Computed values

A15 GeMo3
functional: r2SCAN
theoretical density: 9.96 g/cm3
ΔE vs. competing phases: -86 meV atom⁻¹
cohesion energy: 5.34 eV per atom
DOS at the Fermi level: 0.46 per eV per atom
experiment: density = 9.7 g/cm³ (cubic)

α-P4S5
functional: r2SCAN
theoretical density: 2.01 g/cm3
ΔE vs. competing phases: 8 meV atom⁻¹
cohesion energy: 3.35 eV per atom
experiment: density = 2.17 g/cm³ (α, 298 K, monoclinic)

zeta-Nb2O5
functional: r2SCAN
theoretical density: 5.22 g/cm3
ΔE vs. competing phases: -75 meV atom⁻¹
cohesion energy: 6.76 eV per atom
experiment: density = 5.29 g/cm³ (B, X-ray); Nb2O5 (phase not stated): cohesive energy = 6.79 eV per atom

tetragonal IrNdZr [P4/nmm]
functional: r2SCAN
theoretical density: 9.74 g/cm3
ΔE vs. competing phases: -28 meV atom⁻¹
DOS at the Fermi level: 1.04 per eV per atom

W3B2 [P4/mbm]
functional: r2SCAN
theoretical density: 16.60 g/cm3
ΔE vs. competing phases: 33 meV atom⁻¹
cohesion energy: 7.53 eV per atom
DOS at the Fermi level: 0.40 per eV per atom

rhombohedral BiSb [R3m]
functional: r²SCAN+D4
theoretical density: 8.21 g/cm3
ΔE vs. competing phases: -9 meV atom⁻¹
experiment: BiSb (R-3m): density = 8.392 g/cm³ (284.15 K, specific gravity of Bi-Sb alloy)

rhombohedral Bi2MnTe4 [R-3m]
functional: r²SCAN+rVV10
theoretical density: 7.30 g/cm3
ΔE vs. competing phases: 12 meV atom⁻¹
cohesion energy: 2.99 eV per atom

monoclinic Cu2GeHgSe2Te2 [C2]
functional: r²SCAN+rVV10
theoretical density: 6.64 g/cm3
ΔE vs. competing phases: 20 meV atom⁻¹
cohesion energy: 3.13 eV per atom
DOS at the Fermi level: 0.01 per eV per atom

V20Si3C8P [P422], no spin
functional: r2SCAN
theoretical density: 6.06 g/cm3
cohesion energy: 6.01 eV per atom
DOS at the Fermi level: 0.394 per eV per atom

CeBr2 [P63/mmc]
functional: r²SCAN+rVV10
theoretical density: 5.05 g/cm3
ΔE vs. competing phases: 9 meV atom⁻¹
cohesion energy: 4.41 eV per atom

hexagonal Be2Ti [P6/mmm]
functional: r²SCAN+rVV10
theoretical density: 3.22 g/cm3
ΔE vs. competing phases: 88 meV atom⁻¹
cohesion energy: 4.39 eV per atom
DOS at the Fermi level: 0.58 per eV per atom
experiment: Be2Ti (Fd-3m): density = 3.23 g/cm³

K2BaNb2O7 [I4/mmm]
functional: r2SCAN
theoretical density: 4.81 g/cm3
cohesion energy: 5.90 eV per atom

rhombohedral Ba2BiNbO6 [R-3]
functional: r2SCAN
theoretical density: 7.07 g/cm3
cohesion energy: 5.66 eV per atom

tetragonal In2P4SnZn [I-42m]
functional: r2SCAN
theoretical density: 4.62 g/cm3
ΔE vs. competing phases: 7 meV atom⁻¹
cohesion energy: 3.20 eV per atom

orthorhombic EuInRh [Pnma]
functional: r2SCAN
theoretical density: 9.08 g/cm3
ΔE vs. competing phases: -28 meV atom⁻¹
cohesion energy: 3.99 eV per atom
DOS at the Fermi level: 0.80 per eV per atom

cubic FeZn7 [Pm-3]
functional: r2SCAN
theoretical density: 7.44 g/cm3
ΔE vs. competing phases: 162 meV atom⁻¹
cohesion energy: 1.72 eV per atom
DOS at the Fermi level: 0.42 per eV per atom
experiment: FeZn7 (δ1, P63/mmc): density = 7.25 g/cm³